Calculated properties

hydroxylated (101) surface of α-cristobalite SiO2, 4.9 OH nm⁻², all single silanols, reaction O-Si(OEt)3* + O3 → O-Si(OEt)2(OCHMe-OOOH)* (oxidant's insertion; following O-H* + Si(OEt)4 → O-Si(OEt)3* + EtOH; the grafted Si is bonded to one O of the surface), slab model with a 1.63 nm² lateral cell
functional: r2SCAN+rVV10
remark: not checked against measurements; one determinant describes ozone poorly
activation barrier (from the adsorbed state): 0.48 eV
transition-state energy (relative to the separated reactants): 0.13 eV
reverse barrier: 2.72 eV
overall barrier (largest rise from any state to a later one): 0.48 eV